First-principles data

compound	space group	system	theory	remark	average inverse relaxation time for phonon-defect scattering at 2 THz (mass term only) [ns⁻¹]	average inverse relaxation time for phonon-defect scattering at 3 THz (mass term only) [ns⁻¹]	average inverse relaxation time for phonon-defect scattering at 4 THz (mass term only) [ns⁻¹]	average inverse relaxation time for phonon-defect scattering at 6 THz (mass term only) [ns⁻¹]	average inverse relaxation time for phonon-defect scattering at 8 THz (mass term only) [ns⁻¹]	average inverse relaxation time for phonon-defect scattering at 12 THz (mass term only) [ns⁻¹]
3C-SiC	F-43m	Pt on Si's site, charge +2, no free-carrier scattering, 1e20 defects/cm³	PBEsol (partly with r2SCAN force constants) + T-matrix and Boltzmann transport	the same calculation in r2SCAN missed its lab check on dopants that give free carriers; from a small supercell, whose images affect the defect strongly	4.6	73	800	110	64	69